Calculated properties

mBEEF gives Pt2Pd3Zn2(100) (space group C2/m) (13.1-Å-thick slab) (remark: doubtful: it includes the strain energy of another functional's geometry) a surface energy of 1.6 J/m2.
MACE-MPA-0 (machine-learned potential) predicts that orthorhombic yttrium orthoferrite(100) (space group Pnma) (11.1-Å-thick slab) has a surface energy of 1.1 J/m2.
DFT (LDA) gives Ta2WC3(110) (space group I4/mmm) (8.8-Å-thick slab) (remark: doubtful: it includes the strain energy of another functional's geometry) a surface energy of 1.8 J/m2.
r2SCAN+D3(BJ)-ATM gives RbK2PtO4(100) (space group I-4m2) (9.5-Å-thick slab) (remark: doubtful: it includes the strain energy of another functional's geometry) a surface energy of 0.7 J/m2.
DFT-HSE06 predicts that the (11-20) surface of Pt4Cu3Al3 (space group P3m1) (4.2 Å film) (remark: doubtful: it includes the strain energy of another functional's geometry) has a surface energy of 1.3 J/m2.
HSE03+SOC predicts that the (110) surface of BaPdZnSb2 (space group P4/nmm) (4.8 Å film) (remark: doubtful: it includes the strain energy of another functional's geometry) has a surface energy of 0.6 J/m2.
DFT-PBEsol gives Nb4InB2P(11-20) (space group P-6m2) (4.9-Å-thick slab) a surface energy of 2.8 J/m2.
DFT-PBEsol gives CaCu2As2(11-20) (space group P-3m1) (8.0-Å-thick slab) a surface energy of 0.8 J/m2.